DFT results

According to r²SCAN, Mg-site Al neighboring an interstitial H atom in magnesia (charge state 0) has a Bader atomic charge at a single O site (distance to defect centre: 0.9 Å) of -1.67 e, a 2-atom average of the Mg net atomic charge (Bader) at 1.8 Å from the defect center of 1.67 e, a 2-atom average of the O net atomic charge (Bader) at 2.2 Å from the defect center of -1.68 e, a Bader atomic charge at a single O site (distance to defect centre: 2.5 Å) of -1.66 e, a Bader atomic charge at a single Mg site (distance to defect centre: 2.8 Å) of 1.66 e and a 2-atom average of the O net atomic charge (Bader) at 3.0 Å from the defect center of -1.68 e.

At the PBEsol + harmonic transition-state theory on rescaled r2SCAN geometries and vibrations level, C migration by the interstitial mechanism in TiAl3 in I4/mmm (in the fastest direction, nearly isotropic, under 1 bar each of CH4 and H2, as if the solution stayed dilute and no compound formed) (remark: not checked against measurements; beyond the dilute limit, so only a formal value) shows a log10 P (permeability in atoms/m/s, T = 800 °C) of 12.3.

At the ωB97M-V//ωB97X-D3(BJ) level, the gas-phase dissociation SiMe2(OEt)⁻ → SiMe2 + OEt⁻ (remark: not checked against measurements) shows a 0 K dissociation energy of 3.07 eV.

At the RPBE//rev-vdW-DF2 level, the reaction CH2NH2* → CHNH2* + H* on Al-terminated γ-TiAl(110) (remark: not checked against measurements) shows a Δ<sub>r</sub>E for separately adsorbed species of 0.25 eV.

According to r²SCAN, an O atom (bonded to 3 In and 1 Ga at 1.87 to 2.34 Å) in amorphous oxide with a metal composition of In:Ga:Zn = 3:1:1 (defect-free, melt-quenched sample 4) (remark: such values missed their lab check; a learned potential made the glass) has a ¹⁷O QCC (C_Q) of 2.61 MHz and a quadrupolar asymmetry parameter η<sub>Q</sub> of 0.69.

At the ωB97M-V without VV10//ωB97X-D3(BJ) level, gaseous RuI3 (name: ruthenium triiodide) shows a molecular dipole moment of 0.24 D.

At the ωB97M-V/C-PCM//B3LYP-D4 level, the aqueous cleavage of the Si-O bond of Si(NH2)(OH)2-OSiH3 (a cluster model of silicon oxynitride) by HF (3 further explicit waters, etchant at 1 mol/L, an alternative to the lowest path found, associative path) (remark: this method missed its lab check) shows a Gibbs energy of activation at 25 °C taken as the largest increase from the reactants or any preceding minimum of 89.1 kJ/mol.

At the B2GP-PLYP-D3(BJ)//ωB97X-D3(BJ) level, the gas-phase dissociative electron attachment e⁻ + HfEtCl2 → HfEtCl⁻ + Cl (remark: not checked against measurements) shows a thermochemical threshold at 0 K of 4.45 eV.

According to PBEsol, the band of the Hf-N stretch of NH bonded to Hf and N (mixed with the skeletal bend at NH bonded to Hf and N; one mode per cell) at the reacting site after the step O-HfCl3* + N2H4 → O-HfCl2(NHNH2)* + HCl (earlier: HfCl4 binds at O-H and loses Cl as HCl) on (101) surface of α-cristobalite SiO<sub>2</sub> with 4.9 Q³ silanols/nm² (cell area 1.6 nm²) (remark: the product may have lower forms) has an avg. bond length (stretching bonds) of 2.078 Å.

At the r2SCAN+rVV10 level, the reaction Mo(PhEt)2 → C16H19Mo* + H* (by C-H scission; Mo(PhEt)2 = bis(ethylbenzene)molybdenum) at a full inhibitor layer of butylphosphonic acid (bound by BuPO3H2 → PC4H10O3* + ½ H2; 5.4 per nm²) on clean tungsten (110) surface (1.48 nm² supercell) (remark: not checked against measurements; from a constrained structure, not a true saddle) shows an E<sub>TS</sub> relative to the separated reactants of 6.55 eV, an E<sub>TS</sub> − E<sub>IS</sub>, with the adsorbed state as initial state (IS) of 7.20 eV and a TS energy on the inhibited surface relative to that on the uninhibited surface, each at its best site of 10.46 eV.

According to LAK on r2SCAN geometries, 4H-SiC (P63mc) with Ga on 1.56% of the Si sites (7.6×10²⁰ cm⁻³) (periodic array of neutral dopants, site beside 4 C (hexagonal), at the undoped r2SCAN lattice, site symmetry 3m, no spin-orbit coupling) (remark: the same calculation in HSE06 missed its lab check; another form is close in energy, and other methods may prefer it) has a hole Drude effective mass of 1.18 m0 and an unscreened Drude plasma energy of 0.938 eV.

At the r²SCAN level, Mg at the coincidence interface of Mo(110) with Al-terminated α-Al2O3(0001) (one solute atom per 0.77 nm², matched at 11:4 surface cells, rotated by 7.1°, Al2O3 strained by 2.4% and -3.9%) (remark: this method missed its lab check; an idealized interface, with no sites tried inside the Al2O3; the cell's two interfaces act on each other across the thin layer) shows a Rice-Wang ΔW<sub>sep</sub> per solute, solute retained on the cleaved Mo surface (< 0 embrittling) of 0.11 eV and a W<sub>sep</sub>(segregated) − W<sub>sep</sub>(clean), solute on the Mo free surface of 0.02 J/m².